Calculated properties

Cu2HgSiS4 in Pmn21
functional: GGA-PBEsol
volume: 19 Å³/atom

delafossite copper indium oxide, uniaxially strained by +0.75% along [11-20]
functional: HSE06
calculated smallest direct gap: 2.634 eV
energy relative to the unstrained cell: 0.349 meV/atom
uniaxial stress, positive in tension: 1.088 GPa